| Formula | Space group | Case | Theory | Result |
|---|---|---|---|---|
| triclinic YBrClI | No. 2 | uniaxial [010] strain of +1% | RS-DDH | theoretical smallest valence-to-conduction band gap at the same k-point 4.315 eV |
| cubic LiSbF$_6$ (lithium hexafluoroantimonate(V)) | No. 225 | - | HSE06+BSE | binding energy of the lowest Q = 0 exciton 3.558 eV; E$_{opt}$ (first bright exciton) 4.874 eV; index of refraction n at a wavelength of 589 nm accounting for electron-hole attraction 1.422 |